{"compound": "P4/nmm AgLaOS(001) on C2/m Sc2Si2O7(110)", "method": "r2SCAN+rVV10 with HSE06 band edges", "valence-band edge of the film above that of the substrate [eV]": 3.47, "conduction-band edge of the film above that of the substrate [eV]": -0.522}
{"compound": "Si(110) covered by MnF₂(110), fit 3", "method": "r2SCAN+rVV10", "interfacial work of separation [J m-2]": 1.31, "d_min (film–substrate) [Å]": 1.74, "interfacial dipole [eV]": 0.120}